DFT results

Formula & System & Method & Remark & Result \\
\hline
transition state for O penetration into the Ta(110) surface & 1.6 O atoms/nm², between its most stable site on the surface and that up to 2.15 Å deep & rev-vdW-DF2 & - & height h of O above the top atoms of the bare surface -0.51 Å; distance between O and the closest Ta atom 2.00 Å; AIM atomic charge q_O -1.31 e \\
O in place of one Ti atom 4.2 Å below the TiN(100) surface & O relaxes off the site & rev-vdW-DF2 & run without spin, though it may be magnetic & height h of O above the top atoms of the bare surface -3.48 Å; off-centre displacement of the oxygen atom 1.24 Å; distance between O and the closest Ti atom 1.92 Å; distance between O and the closest N atom 2.10 Å; AIM atomic charge q_O -0.92 e; maximum host-atom displacement 0.48 Å \\
O-substituted NiSi$_{2}$(111) (Si-terminated, one Si → O, site depth 3.0 Å) & O relaxes off the site & rev-vdW-DF2 & - & height h of O above the top atoms of the bare surface -3.75 Å; off-centre displacement of the oxygen atom 1.12 Å; distance between O and the closest Si atom 1.65 Å; distance between O and the closest Ni atom 2.07 Å; AIM atomic charge q_O -1.34 e; maximum host-atom displacement 0.16 Å \\
atomic O adsorbate on the Al-terminated Al$_{3}$Ti (110) facet & 1.4 O atoms/nm², most stable site & rev-vdW-DF2 & - & height h of O above the top atoms of the bare surface 0.54 Å; distance between O and the closest Al atom 1.79 Å; distance between O and the closest Ti atom 2.13 Å; AIM atomic charge q_O -1.59 e \\
substitutional O at the Co site 3.8 Å below the Co/Si-terminated CoSi$_{2}$(110) surface & O relaxes off the site & rev-vdW-DF2 & - & height h of O above the top atoms of the bare surface -2.66 Å; off-centre displacement of the oxygen atom 1.13 Å; distance between O and the closest Si atom 1.72 Å; AIM atomic charge q_O -1.61 e; maximum host-atom displacement 0.27 Å \\
subsurface interstitial O under the Rh(111) surface & 1.8 O atoms/nm², most stable site up to 2.15 Å deep & rev-vdW-DF2 & - & height h of O above the top atoms of the bare surface -1.17 Å; distance between O and the closest Rh atom 1.88 Å; AIM atomic charge q_O -0.78 e \\
the transition state for diffusion of O into the Al-terminated Al3Ta(110) surface & 1.4 O atoms/nm², between its most stable site on the surface and that up to 2.15 Å deep & rev-vdW-DF2 & - & height h of O above the top atoms of the bare surface -1.03 Å; distance between O and the closest Al atom 1.85 Å; distance between O and the closest Ta atom 2.07 Å; AIM atomic charge q_O -1.73 e \\
interstitial O in the Cu(110) subsurface & 1.8 O atoms/nm², most stable site 2.15 to 4.3 Å deep & rev-vdW-DF2 & - & height h of O above the top atoms of the bare surface -3.66 Å; distance between O and the closest Cu atom 1.97 Å; AIM atomic charge q_O -1.08 e \\
atomic O on the Si-terminated NbSi2(10-12) surface & the most weakly bound atom of an adsorbed layer of 4.9 O atoms/nm² (5 per cell), with the others left on the surface, most stable site & rev-vdW-DF2 & - & height h of O above the top atoms of the bare surface 0.81 Å; distance between O and the closest Si atom 1.67 Å; distance d_O–O to the nearest neighbouring O of the overlayer 2.64 Å; AIM atomic charge q_O -1.58 e \\
atomic O on the Si-terminated tetragonal WSi2(112) surface & the most weakly bound atom of an adsorbed layer of 4.8 O atoms/nm² (4 per cell), with the others left on the surface, most stable site & rev-vdW-DF2 & - & height h of O above the top atoms of the bare surface 0.75 Å; distance between O and the closest Si atom 1.71 Å; distance d_O–O to the nearest neighbouring O of the overlayer 4.54 Å; AIM atomic charge q_O -1.59 e \\
atomic O on the Al/Sc-terminated Al3Sc(111) surface & the most weakly bound atom of an adsorbed layer of 10.3 O atoms/nm² (9 per cell), with the others left on the surface, most stable site & rev-vdW-DF2 & the layer reconstructs the surface, and other reconstructions may be lower & height h of O above the top atoms of the bare surface -0.19 Å; distance between O and the closest Al atom 1.81 Å; distance d_O–O to the nearest neighbouring O of the overlayer 2.45 Å; AIM atomic charge q_O -1.71 e \\
substitutional O at the Ti site 0.4 Å below the Si/Ti-terminated TiSi(210) surface & axes b < c < a, O relaxes off the site & rev-vdW-DF2 & metastable, as the impurity lies over 1 eV lower away from the site & height h of O above the top atoms of the bare surface 0.42 Å; off-centre displacement of the oxygen atom 2.12 Å; distance between O and the closest Si atom 1.72 Å; distance between O and the closest Ti atom 1.84 Å; AIM atomic charge q_O -1.31 e; maximum host-atom displacement 0.27 Å \\
O in place of one Ni atom in the top plane of the ferromagnetic Ni(100) surface & O relaxes off the site & rev-vdW-DF2 & - & height h of O above the top atoms of the bare surface 0.90 Å; off-centre displacement of the oxygen atom 2.16 Å; distance between O and the closest Ni atom 1.83 Å; AIM atomic charge q_O -0.86 e; change in the slab's magnetic moment -0.7 μB; maximum host-atom displacement 0.15 Å \\
O in place of one Si atom in the top plane of the Si-terminated C49-TiSi2(021) surface & axes a < c < b, O relaxes off the site & rev-vdW-DF2 & the real surface would probably be partly covered by its own adatoms & height h of O above the top atoms of the bare surface 0.17 Å; off-centre displacement of the oxygen atom 2.06 Å; distance between O and the closest Si atom 1.73 Å; distance between O and the closest Ti atom 2.03 Å; AIM atomic charge q_O -1.40 e; maximum host-atom displacement 0.27 Å \\
transition state for O diffusion into Si-terminated Mo$_{3}$Si(110) & the most weakly bound atom of an adsorbed layer of 4.4 O atoms/nm² (3 per cell), with the others left on the surface, between its most stable site on the surface and that up to 2.15 Å deep & rev-vdW-DF2 & the saddle leads to a state with a displaced host atom & height h of O above the top atoms of the bare surface -0.11 Å; distance between O and the closest Si atom 1.72 Å; distance between O and the closest Mo atom 2.08 Å; distance d_O–O to the nearest neighbouring O of the overlayer 2.57 Å; AIM atomic charge q_O -1.39 e \\
single O dopant replacing a host atom 1.5 Å under the W(100) surface & O relaxes off the site & rev-vdW-DF2 & metastable, as a structure with a displaced host atom lies over 1 eV lower & height h of O above the top atoms of the bare surface 0.72 Å; off-centre displacement of the oxygen atom 2.19 Å; distance between O and the closest W atom 2.14 Å; AIM atomic charge q_O -1.16 e; maximum host-atom displacement 0.61 Å \\